Relaxed structures from a DFT study of a Si vacancy near the interface of Si3N4 on Si(111)

They can include metastable forms and reference structures, such as a clean host or a free molecule. Learned potentials proposed many of the starting structures, and made any amorphous part.

A periodic cell (H25N83Si171, charge -4), relaxed in r2SCAN:
279
Lattice="11.5491 0 0 0 13.3358 0 -0.9832 0.6514 26.3475" pbc="T T T"
Si 1.586 3.386 0.513
Si 7.385 6.528 0.456
Si 11.111 6.696 0.485
Si 3.586 6.92 0.587
Si 11.207 0.315 0.746
Si 5.258 3.606 0.724
Si 1.77 10.187 0.682
Si 5.673 10.206 0.724
Si 3.486 0.193 0.781
Si 9.318 3.371 1.005
Si 9.305 10.239 0.953
Si 7.468 0.184 1.163
Si 1.604 5.691 1.19
Si 11.301 8.997 1.308
Si 7.455 8.854 1.414
Si 3.668 9.097 1.474
Si 1.563 12.406 1.502
Si 3.465 2.387 1.591
Si 7.241 2.475 1.632
Si 9.275 5.655 1.559
Si 5.423 5.769 1.551
Si 5.448 12.4 1.56
Si 11.295 2.408 1.739
Si 9.416 12.428 1.821
Si 1.623 5.679 3.677
Si 3.608 9.046 3.836
Si 7.417 8.984 3.819
Si 11.293 9.013 3.75
Si 3.533 2.394 3.938
Si 5.481 5.739 3.92
Si 9.286 5.694 3.94
Si 1.607 12.404 3.877
Si 5.453 12.41 3.906
Si 7.344 2.428 3.978
Si 11.269 2.384 4.051
Si 9.393 12.397 4.105
Si 1.661 7.891 4.551
Si 9.365 7.935 4.636
Si 3.544 11.265 4.625
Si 7.392 11.251 4.631
Si 3.52 4.629 4.651
Si 11.262 4.632 4.679
Si 5.497 7.947 4.702
Si 11.306 11.214 4.697
Si 1.642 1.262 4.763
Si 5.453 1.285 4.757
Si 9.292 1.312 4.779
Si 7.363 4.613 4.813
Si 3.565 4.57 7.03
Si 1.676 7.889 6.951
Si 9.332 7.915 7.008
Si -0.261 11.268 7.038
Si 3.563 11.272 6.971
Si 7.383 11.298 7.012
Si 1.659 1.274 7.111
Si 5.46 1.343 7.104
Si 9.29 1.292 7.132
Si 11.22 4.59 7.053
Si 5.49 7.935 7.059
Si 7.262 4.542 7.179
Si 1.664 10.131 7.723
Si 9.323 10.164 7.72
Si -0.266 6.815 7.77
Si 3.58 6.78 7.833
Si 7.395 6.799 7.84
Si 5.473 10.174 7.811
Si 3.59 13.46 7.826
Si 1.612 3.521 7.862
Si 9.262 3.506 7.919
Si -0.293 13.52 7.852
Si 7.349 13.514 7.915
Si 5.325 3.47 8.154
Si 1.695 10.201 10.047
Si 9.359 10.187 10.044
Si -0.22 6.788 10.122
Si 1.8 3.459 10.23
Si 3.714 6.75 10.207
Si 7.349 6.806 10.197
Si 5.491 10.193 10.178
Si -0.26 13.58 10.226
Si 3.645 13.576 10.164
Si 9.251 3.445 10.304
Si 7.397 13.567 10.322
Si 4.046 2.55 10.583
Si -0.24 9.064 10.695
Si 3.55 9.003 10.812
Si 7.451 9.057 10.819
Si 1.713 12.434 10.841
Si 9.334 5.732 10.856
Si 9.361 12.388 10.866
Si 5.576 5.475 11.034
Si 1.728 5.724 10.967
Si -0.257 2.5 11.063
Si 5.467 12.379 11.088
Si 7.221 2.454 11.201
Si 3.729 2.389 12.95
Si -0.255 9.082 12.986
Si 3.505 9.039 13.129
Si 7.411 9.08 13.138
Si 9.371 5.799 13.179
Si 9.393 12.359 13.191
Si 1.695 12.462 13.177
Si 1.811 5.786 13.366
Si -0.26 2.56 13.491
Si 5.63 5.746 13.482
Si 5.42 12.331 13.529
Si 7.524 2.296 13.613
Si 1.756 1.408 13.9
Si 9.381 8.045 13.855
Si -0.181 11.264 13.861
Si 3.708 4.472 14.04
Si 1.555 8.048 14.045
Si 5.46 8.066 13.985
Si 7.464 11.246 14.007
Si 3.41 11.126 14.142
Si -0.223 5.022 14.168
Si 9.56 1.08 14.287
Si 5.361 1.239 14.29
Si 7.638 4.654 14.325
H 7.647 11.047 15.485
N 1.996 1.475 15.639
N 9.695 8.225 15.588
N 5.412 8.736 15.603
N 0.158 11.209 15.617
N 3.567 3.882 15.663
H 7.174 2.146 15.793
N -0.522 5.872 15.814
N 1.06 8.424 15.793
N 3.013 10.466 15.81
H 9.415 9.138 15.94
N 9.9 13.59 15.865
N 8.101 4.823 16.046
N 4.8 1.228 16.051
H 1.623 0.726 16.221
H 6.193 8.434 16.182
Si 3.37 2.245 16.26
Si -0.405 7.611 16.286
Si 1.346 10.102 16.3
H -0.317 3.136 16.601
Si 9.734 5.014 16.617
Si 4.32 9.586 16.601
Si -0.553 12.398 16.64
N 7.179 2.256 16.81
N 10.29 3.396 16.865
Si 4.04 4.388 17.25
Si 8.805 13.369 17.187
Si 5.962 1.158 17.342
Si 7.119 3.948 17.258
N 7.078 13.018 17.264
N 5.639 4.603 17.539
H 3.237 7.648 17.485
H 8.194 7.85 17.532
H 2.003 5.432 17.641
H 3.538 12.434 17.576
N 5.243 10.574 17.67
N 9.708 11.914 17.671
N 0.697 13.046 17.702
N 3.68 8.515 17.777
N 3.257 2.862 17.861
N 2.938 5.517 18.025
N 10.856 8.159 18.045
N 1.017 10.397 18.017
Si 6.637 11.511 18.019
H 0.423 0.596 18.116
N 9.602 5.804 18.157
Si 9.657 2.727 18.29
N 9.407 1.05 18.437
Si 9.297 7.429 18.386
N 7.872 10.364 18.526
N 3.245 12.161 18.51
N 8.184 3.617 18.654
Si 1.578 11.933 18.694
H 10.199 5.41 18.875
N 5.142 1.435 19.003
Si 0.103 9.341 19.029
Si 9.267 11.22 19.131
H 0.164 3.519 19.181
Si 4.48 11.155 19.164
Si 4.449 8.375 19.284
Si 3.764 2.549 19.422
N 6.143 8.114 19.365
H 7.344 1.071 19.538
N -0.597 2.911 19.456
N 5.911 12.069 19.473
Si 3.079 5.568 19.732
Si 7.362 9.254 19.669
Si 8.706 0.673 19.937
H 1.639 1.712 19.909
N 8.492 7.778 19.988
N 10.363 10.163 20.006
N 3.712 7.119 20.131
Si 7.796 4.184 20.181
Si 5.595 13.588 20.154
N 4.062 4.154 20.264
N 6.607 5.416 20.29
N 4.145 9.812 20.253
N 8.61 12.333 20.308
N 1.194 8.999 20.357
N 1.518 11.966 20.433
N 2.439 1.975 20.48
N 1.527 6.102 20.54
Si 6.844 7.014 20.467
Si 2.212 7.682 20.828
H 9.098 7.883 20.809
Si 10.37 3.168 21.028
N 9.275 4.531 20.968
N 9.172 1.817 21.161
N 6.774 3.24 21.238
Si 5.503 4.411 21.221
N 7.213 9.938 21.207
N 4.381 12.956 21.25
Si 1.372 10.492 21.367
N 6.576 0.653 21.558
Si 2.779 12.514 21.607
Si 7.749 11.554 21.704
N 0.344 3.913 21.807
Si 10.227 10.114 21.782
Si 0.669 5.574 21.922
Si 7.611 1.959 21.976
Si 3.784 9.648 22.023
N 6.543 7.357 22.136
Si 2.066 1.962 22.2
N 2.757 10.935 22.326
N 2.752 8.255 22.37
N -0.835 6.204 22.545
Si 6.617 8.978 22.541
N 0.162 10.458 22.517
Si 9.415 5.045 22.563
N 9.128 11.179 22.594
Si 5.494 13.14 22.561
N 9.624 8.711 22.746
N 2.427 13.675 22.755
N 5.178 4.996 22.861
N 6.536 11.894 23
H 2.625 5.504 23.098
N 5.093 9.555 23.054
N 0.594 1.905 23.193
N 3.327 2.696 23.235
N 1.704 5.898 23.287
N 9.944 3.602 23.41
N 8.054 5.524 23.368
Si 6.454 6.122 23.401
Si 0.092 3.508 23.506
N 7.81 1.887 23.671
Si 10.491 7.492 23.659
Si 1.991 7.558 23.78
Si 8.917 9.932 23.788
Si 3.294 1.076 24.024
Si 4.385 3.858 23.999
N 4.959 13.913 23.991
N 0.443 8.227 24.113
N 7.3 9.541 24.071
Si 5.951 10.657 24.071
Si 0.207 9.964 24.181
Si 6.351 1.524 24.561
Si 9.112 2.666 24.606
N 5.603 2.989 24.85
Si 0.58 1.689 24.91
N 10.183 10.174 24.893
H 3.93 7.907 25.005
H 2.051 11.179 25.012
Si 8.333 5.741 25.081
N 6.682 6.484 25.144
N 9.678 6.921 25.125
N 0.626 3.475 25.171
H 6.279 3.658 25.216
N 2.96 7.667 25.185
H 4.964 12.254 25.235
H 3.298 5.52 25.331
N 1.135 10.846 25.282
N 2.17 0.987 25.379
N 10.341 1.456 25.353
N 3.856 4.678 25.393
H 10.135 11.071 25.358
N 5.051 11.246 25.372
N 8.522 4.027 25.601
H 7.66 13.327 25.621
N 7.03 0.745 25.866
H 8.139 11.267 25.854

A periodic cell (H25N83Si171, charge -3, net moment 1 μB), relaxed in r2SCAN:
279
Lattice="11.5491 0 0 0 13.3358 0 -0.9832 0.6514 26.3475" pbc="T T T"
Si 1.595 3.387 0.508
Si 7.404 6.51 0.462
Si 11.117 6.683 0.486
Si 3.596 6.92 0.581
Si 11.211 0.311 0.743
Si 5.258 3.599 0.717
Si 1.771 10.178 0.677
Si 5.674 10.207 0.72
Si 3.483 0.187 0.779
Si 9.304 10.234 0.945
Si 9.323 3.386 1.01
Si 7.476 0.189 1.158
Si 1.614 5.688 1.197
Si 11.298 8.993 1.307
Si 7.454 8.854 1.413
Si 3.671 9.095 1.473
Si 1.562 12.396 1.505
Si 3.467 2.382 1.591
Si 7.241 2.481 1.635
Si 9.289 5.663 1.611
Si 5.426 5.759 1.551
Si 5.452 12.403 1.558
Si 11.302 2.41 1.737
Si 9.415 12.421 1.822
Si 1.628 5.682 3.686
Si 3.612 9.044 3.835
Si 7.419 8.98 3.822
Si 11.292 9.005 3.754
Si 3.531 2.39 3.938
Si 5.48 5.734 3.922
Si 1.607 12.395 3.88
Si 5.459 12.411 3.905
Si 7.344 2.426 3.981
Si 11.272 2.381 4.049
Si 9.283 5.689 3.972
Si 9.396 12.395 4.104
Si 1.664 7.894 4.561
Si 7.393 11.25 4.633
Si 3.547 11.264 4.626
Si 3.52 4.623 4.66
Si 11.265 4.629 4.685
Si 5.497 7.944 4.707
Si 9.361 7.932 4.652
Si 11.304 11.209 4.705
Si 1.64 1.256 4.766
Si 5.452 1.282 4.755
Si 9.293 1.309 4.782
Si 7.349 4.606 4.833
Si 3.554 4.569 7.04
Si 1.672 7.886 6.96
Si 9.325 7.912 7.02
Si 3.56 11.262 6.971
Si 7.38 11.293 7.014
Si 11.284 11.264 7.044
Si 1.653 1.269 7.113
Si 5.454 1.326 7.103
Si 9.287 1.289 7.135
Si 11.208 4.589 7.057
Si 5.486 7.933 7.063
Si 7.249 4.537 7.209
Si 1.66 10.128 7.726
Si 9.319 10.161 7.725
Si -0.27 6.814 7.777
Si 3.578 6.779 7.841
Si 5.471 10.171 7.816
Si 3.584 13.449 7.818
Si 1.599 3.519 7.857
Si 9.256 3.501 7.926
Si 7.387 6.797 7.852
Si 7.349 13.51 7.917
Si 11.251 13.516 7.855
Si 5.302 3.441 8.171
Si 1.693 10.209 10.049
Si 9.357 10.186 10.048
Si -0.226 6.795 10.126
Si 1.776 3.479 10.223
Si 3.708 6.761 10.216
Si 7.342 6.807 10.206
Si 5.49 10.195 10.182
Si -0.264 13.582 10.228
Si 3.651 13.569 10.152
Si 9.259 3.449 10.307
Si 7.403 13.565 10.324
Si 3.996 2.552 10.569
Si -0.242 9.07 10.7
Si 3.547 9.012 10.818
Si 7.449 9.059 10.825
Si 1.71 12.441 10.843
Si 9.329 5.737 10.86
Si 9.362 12.386 10.869
Si 1.722 5.738 10.972
Si -0.258 2.498 11.072
Si 5.562 5.49 11.052
Si 5.472 12.381 11.089
Si 7.245 2.449 11.202
Si 3.74 2.406 12.944
Si -0.257 9.087 12.99
Si 3.503 9.045 13.135
Si 7.41 9.086 13.143
Si 9.37 5.805 13.181
Si 9.392 12.362 13.194
Si 1.694 12.465 13.177
Si 1.808 5.793 13.369
Si -0.259 2.567 13.497
Si 5.627 5.757 13.492
Si 5.418 12.335 13.529
Si 7.53 2.301 13.613
Si 1.759 1.413 13.889
Si 9.38 8.05 13.858
Si -0.182 11.268 13.863
Si 3.706 4.484 14.041
Si 1.554 8.055 14.049
Si 5.459 8.077 13.99
Si 7.463 11.252 14.008
Si 3.409 11.131 14.146
Si -0.225 5.028 14.168
Si 9.564 1.082 14.289
Si 5.367 1.243 14.286
Si 7.637 4.659 14.323
H 7.644 11.055 15.485
N 2.005 1.471 15.626
N 9.694 8.229 15.59
N 5.413 8.746 15.607
N 0.159 11.213 15.616
N 3.563 3.883 15.659
H 7.17 2.145 15.787
N -0.524 5.875 15.811
N 1.059 8.427 15.795
N 3.012 10.472 15.813
H 9.412 9.139 15.945
N 9.899 13.589 15.864
N 4.804 1.233 16.045
N 8.096 4.829 16.043
H 1.648 0.705 16.195
H 6.197 8.447 16.184
Si 3.372 2.246 16.257
Si -0.406 7.613 16.288
Si 1.345 10.106 16.302
H -0.319 3.142 16.593
Si 9.729 5.017 16.611
Si 4.319 9.591 16.606
Si -0.551 12.4 16.642
N 7.18 2.257 16.804
N 10.282 3.395 16.845
Si 4.037 4.388 17.246
Si 8.803 13.364 17.185
Si 5.964 1.159 17.339
Si 7.116 3.949 17.252
N 7.076 13.017 17.265
N 5.635 4.603 17.536
H 3.236 7.651 17.485
H 8.19 7.848 17.532
H 2.002 5.439 17.64
H 3.539 12.437 17.585
N 5.24 10.577 17.677
N 9.709 11.912 17.672
N 0.702 13.047 17.701
N 3.678 8.518 17.779
N 3.256 2.861 17.858
N 2.938 5.518 18.022
N 10.855 8.159 18.046
N 1.013 10.401 18.019
Si 6.635 11.513 18.023
H 0.447 0.61 18.098
N 9.604 5.804 18.152
Si 9.652 2.724 18.272
N 9.402 1.049 18.432
Si 9.295 7.429 18.384
N 7.872 10.365 18.529
N 3.245 12.164 18.519
N 8.183 3.617 18.644
Si 1.577 11.934 18.697
H 10.218 5.416 18.86
N 5.144 1.435 19.002
Si 0.102 9.341 19.03
H 0.174 3.509 19.147
Si 9.268 11.22 19.133
Si 4.48 11.156 19.171
Si 4.448 8.377 19.285
Si 3.766 2.549 19.418
N -0.59 2.907 19.427
N 6.141 8.117 19.367
H 7.346 1.071 19.545
N 5.913 12.07 19.481
Si 3.081 5.569 19.728
Si 7.362 9.255 19.67
Si 8.71 0.673 19.935
H 1.651 1.686 19.912
N 8.491 7.777 19.988
N 10.361 10.159 20.01
N 3.713 7.12 20.133
Si 7.798 4.184 20.169
Si 5.597 13.59 20.157
N 4.063 4.154 20.262
N 6.609 5.418 20.288
N 4.144 9.812 20.259
N 8.614 12.333 20.311
N 1.194 8.999 20.356
N 1.517 11.966 20.438
N 2.444 1.975 20.48
N 1.526 6.104 20.532
Si 6.842 7.016 20.465
Si 2.211 7.682 20.825
H 9.099 7.878 20.807
N 9.283 4.525 20.948
Si 10.38 3.167 20.994
N 9.182 1.819 21.156
N 6.778 3.242 21.232
Si 5.505 4.41 21.213
N 7.213 9.937 21.21
N 4.382 12.958 21.256
Si 1.369 10.49 21.368
N 6.577 0.659 21.565
Si 2.78 12.51 21.61
Si 7.751 11.554 21.704
N 0.337 3.913 21.793
Si 10.224 10.106 21.784
Si 0.666 5.574 21.907
Si 7.618 1.964 21.97
Si 3.78 9.645 22.025
N 6.538 7.358 22.138
Si 2.073 1.958 22.197
N 2.754 10.933 22.332
N 2.746 8.251 22.373
Si 9.425 5.039 22.538
N -0.838 6.207 22.532
Si 6.613 8.979 22.542
N 0.16 10.443 22.521
N 9.128 11.173 22.598
Si 5.496 13.142 22.565
N 9.618 8.702 22.757
N 2.427 13.673 22.76
N 5.178 4.994 22.859
N 6.538 11.894 23.003
H 2.616 5.493 23.094
N 5.089 9.553 23.06
N 0.599 1.915 23.19
N 3.331 2.694 23.237
N 8.051 5.51 23.331
N 1.695 5.888 23.282
N 9.951 3.622 23.423
Si 6.453 6.116 23.388
Si 0.098 3.519 23.497
N 7.816 1.903 23.668
Si 10.485 7.48 23.66
Si 1.984 7.548 23.776
Si 8.913 9.929 23.791
Si 3.296 1.075 24.025
Si 4.386 3.858 23.997
N 4.963 13.912 24.003
N 0.434 8.212 24.126
N 7.296 9.538 24.076
Si 5.95 10.658 24.07
Si 0.202 9.951 24.182
Si 6.357 1.532 24.558
Si 9.119 2.675 24.599
Si 0.584 1.704 24.904
N 5.603 2.993 24.855
N 10.18 10.167 24.9
Si 8.339 5.711 25.022
H 3.919 7.934 24.988
H 2.047 11.17 25.004
N 6.71 6.457 25.149
N 9.672 6.885 25.131
N 0.634 3.483 25.168
H 6.277 3.665 25.219
N 2.96 7.66 25.179
H 4.956 12.256 25.228
H 3.311 5.531 25.327
N 1.134 10.833 25.281
N 2.163 0.989 25.379
N 10.344 1.467 25.354
N 3.858 4.681 25.391
H 10.136 11.072 25.351
N 5.056 11.25 25.374
N 8.522 4.037 25.603
H 7.673 13.346 25.616
H 8.14 11.267 25.849
N 7.058 0.773 25.867

A periodic cell (H25N83Si171, charge -2), relaxed in r2SCAN:
279
Lattice="11.5491 0 0 0 13.3358 0 -0.9832 0.6514 26.3475" pbc="T T T"
Si 1.594 3.38 0.505
Si 7.406 6.498 0.466
Si 11.114 6.676 0.495
Si 3.596 6.915 0.583
Si 11.211 0.303 0.741
Si 5.258 3.592 0.713
Si 1.77 10.172 0.678
Si 5.672 10.198 0.717
Si 3.48 0.178 0.776
Si 9.301 10.227 0.943
Si 9.324 3.378 1.012
Si 7.476 0.18 1.155
Si 1.614 5.681 1.196
Si 11.295 8.988 1.302
Si 7.452 8.845 1.41
Si 5.423 5.749 1.55
Si 3.669 9.088 1.474
Si 1.559 12.388 1.507
Si 3.465 2.374 1.583
Si 7.24 2.473 1.626
Si 9.283 5.65 1.631
Si 5.452 12.395 1.552
Si 11.303 2.402 1.735
Si 9.415 12.412 1.819
Si 1.614 5.678 3.682
Si 3.603 9.038 3.837
Si 7.41 8.968 3.819
Si 11.28 8.993 3.754
Si 3.523 2.377 3.928
Si 5.47 5.725 3.92
Si 1.599 12.382 3.882
Si 5.455 12.393 3.894
Si 7.347 2.41 3.968
Si 11.271 2.371 4.046
Si 9.267 5.675 3.992
Si 9.393 12.383 4.101
Si 3.509 4.612 4.64
Si 1.654 7.889 4.559
Si 7.389 11.238 4.63
Si 3.542 11.258 4.63
Si 5.451 1.267 4.718
Si 11.257 4.617 4.687
Si 5.486 7.935 4.707
Si 9.346 7.92 4.659
Si 11.295 11.196 4.708
Si 1.637 1.245 4.767
Si 9.294 1.297 4.777
Si 7.323 4.579 4.842
Si 3.511 4.57 7.016
Si 1.652 7.882 6.956
Si 9.305 7.897 7.027
Si 11.275 11.25 7.048
Si 3.556 11.256 6.974
Si 7.377 11.276 7.01
Si 1.654 1.26 7.112
Si 5.458 1.263 7.058
Si 9.295 1.274 7.128
Si 11.2 4.584 7.057
Si 5.468 7.925 7.062
Si 7.246 4.512 7.237
Si 1.658 10.123 7.725
Si 9.307 10.145 7.735
Si -0.288 6.809 7.779
Si 3.555 6.775 7.833
Si 5.465 10.164 7.817
Si 3.584 13.442 7.827
Si 1.584 3.512 7.862
Si 9.264 3.481 7.932
Si 7.357 6.776 7.857
Si -0.293 13.503 7.856
Si 7.363 13.493 7.912
Si 5.255 3.373 8.082
Si 1.711 10.261 10.043
Si 3.757 0.402 10.142
Si -0.272 6.83 10.126
Si 9.321 10.143 10.059
Si 1.851 3.53 10.218
Si 7.267 6.698 10.206
Si 3.616 6.798 10.207
Si 5.488 10.209 10.181
Si -0.233 13.567 10.228
Si 9.325 3.441 10.306
Si 7.442 13.54 10.319
Si 4.243 2.889 10.547
Si -0.234 9.107 10.702
Si 3.545 9.047 10.825
Si 7.399 8.992 10.836
Si 1.802 12.525 10.822
Si 9.307 5.727 10.868
Si 9.385 12.358 10.877
Si 1.655 5.768 10.981
Si -0.186 2.491 11.072
Si 5.374 5.451 11.119
Si 5.489 12.408 11.086
Si 7.341 2.405 11.211
Si 3.807 2.466 12.918
Si -0.256 9.102 12.991
Si 3.499 9.063 13.141
Si 9.367 5.815 13.188
Si 7.408 9.093 13.151
Si 9.404 12.368 13.2
Si 1.716 12.478 13.154
Si 1.798 5.814 13.372
Si -0.23 2.58 13.495
Si 5.605 5.754 13.539
Si 5.429 12.355 13.527
Si 7.558 2.303 13.625
Si 1.796 1.427 13.843
Si 9.381 8.062 13.863
Si -0.166 11.283 13.859
Si 5.455 8.094 13.995
Si 7.469 11.265 14.006
Si 3.683 4.501 14.072
Si 1.551 8.071 14.054
Si -0.226 5.042 14.176
Si 3.421 11.149 14.153
Si 9.594 1.089 14.293
Si 5.388 1.263 14.292
Si 7.643 4.662 14.331
H 7.643 11.051 15.48
N 2.045 1.458 15.581
N 9.699 8.242 15.59
N 5.407 8.726 15.618
N 0.178 11.231 15.607
N 3.536 3.89 15.676
H 7.181 2.144 15.791
N -0.526 5.884 15.812
N 1.062 8.44 15.794
N 3.023 10.48 15.813
H 9.412 9.148 15.95
N 9.911 13.596 15.864
N 4.823 1.25 16.045
N 8.096 4.836 16.045
H 1.732 0.644 16.107
H 6.178 8.406 16.2
Si 3.381 2.247 16.261
Si -0.403 7.625 16.294
Si 1.352 10.118 16.304
H -0.311 3.159 16.607
Si 9.73 5.024 16.619
Si 4.322 9.593 16.616
Si -0.535 12.41 16.645
N 7.197 2.258 16.807
N 10.281 3.399 16.839
Si 8.813 13.365 17.187
Si 5.979 1.162 17.347
Si 7.117 3.95 17.255
Si 4.028 4.387 17.261
N 7.086 13.018 17.264
N 5.631 4.596 17.526
H 3.234 7.657 17.492
H 8.201 7.855 17.533
H 3.551 12.435 17.592
H 1.997 5.441 17.654
N 5.249 10.578 17.679
N 9.723 11.915 17.67
N 0.726 13.053 17.69
N 3.676 8.523 17.787
N 3.253 2.852 17.863
N 2.934 5.516 18.035
N 10.862 8.163 18.045
N 1.013 10.411 18.017
Si 6.644 11.514 18.027
H 0.519 0.643 18.05
N 9.606 5.809 18.157
Si 9.653 2.727 18.269
N 9.408 1.052 18.432
Si 9.301 7.433 18.391
N 7.881 10.367 18.529
N 3.255 12.164 18.525
N 8.184 3.621 18.645
Si 1.586 11.942 18.701
H 10.195 5.405 18.878
N 5.152 1.436 19.003
Si 0.109 9.346 19.031
H 0.171 3.528 19.142
Si 9.277 11.221 19.133
Si 4.489 11.157 19.178
Si 4.451 8.378 19.293
Si 3.768 2.544 19.424
N -0.587 2.917 19.42
N 6.146 8.118 19.366
H 7.354 1.07 19.547
N 5.922 12.07 19.483
Si 3.082 5.57 19.74
Si 7.367 9.257 19.671
Si 8.719 0.673 19.936
H 1.645 1.705 19.913
N 8.495 7.778 19.991
N 10.368 10.159 20.012
N 3.717 7.12 20.14
Si 7.8 4.186 20.172
Si 5.605 13.591 20.16
N 4.066 4.151 20.264
N 6.61 5.418 20.288
N 4.151 9.813 20.265
N 8.623 12.334 20.312
N 1.202 9.003 20.354
N 1.52 11.969 20.44
N 2.445 1.972 20.483
N 1.528 6.106 20.54
Si 6.845 7.016 20.466
Si 2.214 7.685 20.831
H 9.101 7.879 20.812
N 9.288 4.528 20.948
Si 10.385 3.169 20.989
N 9.189 1.822 21.156
N 6.783 3.243 21.234
Si 5.508 4.41 21.215
N 7.218 9.938 21.211
N 4.388 12.961 21.257
Si 1.374 10.493 21.371
N 6.584 0.658 21.568
Si 2.785 12.511 21.61
Si 7.757 11.554 21.705
N 0.338 3.914 21.794
Si 10.228 10.103 21.787
Si 0.668 5.575 21.914
Si 7.625 1.965 21.971
Si 3.783 9.646 22.031
N 6.54 7.358 22.14
Si 2.075 1.955 22.199
N 2.758 10.936 22.334
N 2.744 8.254 22.379
Si 9.429 5.037 22.539
N -0.836 6.205 22.541
Si 6.617 8.979 22.543
N 0.165 10.437 22.524
N 9.133 11.171 22.6
Si 5.501 13.141 22.567
N 9.62 8.7 22.764
N 2.431 13.672 22.762
N 5.181 4.992 22.861
N 6.543 11.894 23.006
H 2.619 5.493 23.099
N 5.092 9.551 23.063
N 0.599 1.913 23.19
N 3.332 2.692 23.241
N 8.052 5.508 23.329
N 1.697 5.887 23.289
N 9.953 3.624 23.428
Si 6.454 6.115 23.388
Si 0.099 3.517 23.496
N 7.819 1.904 23.67
Si 10.485 7.477 23.669
Si 1.984 7.547 23.782
Si 8.915 9.929 23.794
Si 3.299 1.072 24.026
Si 4.388 3.855 23.997
N 4.967 13.911 24.006
N 0.433 8.209 24.139
N 7.298 9.537 24.08
Si 5.953 10.657 24.071
Si 0.203 9.949 24.186
Si 6.36 1.532 24.559
Si 9.122 2.673 24.6
Si 0.585 1.7 24.901
N 5.605 2.993 24.86
N 10.181 10.17 24.906
Si 8.34 5.704 25.015
H 3.918 7.939 24.993
H 2.047 11.172 25.007
N 9.668 6.878 25.144
N 0.635 3.479 25.168
H 6.282 3.667 25.216
N 6.715 6.45 25.154
N 2.961 7.657 25.185
H 4.95 12.252 25.227
H 3.31 5.528 25.328
N 1.136 10.83 25.285
H 10.14 11.083 25.341
N 2.163 0.983 25.38
N 10.346 1.464 25.357
N 3.858 4.679 25.392
N 5.057 11.247 25.376
N 8.524 4.036 25.607
H 7.672 13.339 25.612
H 8.134 11.261 25.849
N 7.064 0.772 25.867
